the NiAgCu2Al6(11-20) surface (P3m1, No. 156) (4.1-Å-thick slab) was studied in DFT-PBEsol, where its electronic DOS in a window of about ±0.2 eV centered on the Fermi energy equals 0.351 states/eV per atom.
Within hybrid DFT (HSE06), the Nb2ZnAl3(10-10) surface (P6_3/mmc, No. 194) (13.3-Å-thick slab) is found to have an electronic DOS in a window of about ±0.2 eV centered on the Fermi energy of 0.359 states/eV per atom.
Within DFT-PBEsol, the LaRhNiSnAs(1 0 0) surface (P4/nmm, No. 129) (6.4-Å-thick slab) is found to have an electronic DOS in a window of about ±0.2 eV centered on the Fermi energy of 0.903 states/eV per atom.
Within DFT-PBEsol, MgLaNiAl (Cmc21) is found to have an electronic DOS in a window of about ±0.2 eV centered on the Fermi energy of 0.431 states/eV per atom, a modulus of rigidity (Hill average) of 39.84 GPa, a Young's modulus (Voigt–Reuss–Hill average) of 100.7 GPa, a νH of 0.264, a longitudinal sound velocity vl (polycrystalline) of 4.881 km s⁻¹ and a shear sound speed (polycrystalline) of 2.763 km s⁻¹.